Calculated properties

We ran r2SCAN+rVV10 on TlScO2 in #166 and found that its density is 8.11 g/cm³, its energy above competing phases is 91 meV/atom and its cohesive energy is 5.68 eV/atom. We ran HSE06+D3 on PICl4 in #57 and found that its theoretical least direct gap is 2.99 eV, its density is 2.68 g/cm³ and its energy above competing phases is 59 meV/atom. We ran r2SCAN+rVV10 on CsKTl2Cl4 in I4mm and found that its density is 5.11 g/cm³, its energy above competing phases is 34 meV/atom and its cohesive energy is 3.19 eV/atom. We ran BEEF-vdW on Th2Ru2Al in #15 and found that its density is 10.51 g/cm³ and its states at Fermi level is 0.86 per eV per atom. When Th2Sn in #140 is calculated with PBE, the net moment is 0.00 μB/atom. We ran r2SCAN+rVV10 on BaSeS in #123 and found that its density is 4.54 g/cm³ and its cohesive energy is 4.26 eV/atom. We ran HSE (33% exact exchange) defect energies in mass action on SnS with 10^20.2 sodium dopant atoms per cubic centimetre, synthesized at 600 °C with the anion share set to 0.7 and found that its log10 of the holes per cm³ is 20.20, its log10 of the solubility per cm³ is 20.08 and its supersaturation is 0.0512 eV. When Ir3In2Ga2 in #123 is calculated with r2SCAN, the volume is 16.4 Å³/atom. When ZnSe, doped with 10^16.89 cm⁻³ N, grown at 1000 °C with anion share 0.31 is calculated with HSE (33% exact exchange) defect energies with mass action, the log10 of the holes per cm³ is 16.73 and the log10 of the compensating charge per cm³ is 16.01. When LiSrAl4O6N in #159 is calculated with r2SCAN, the theoretical least direct gap is 5.45 eV. When the (0 0 1) surface of BaNH (barium imide) in #63 is calculated with r2SCAN+rVV10, the ionization energy is 2.03 eV. When YbAu2 in #74 is calculated with r2SCAN+rVV10, the theoretical band gap is 0.00 eV.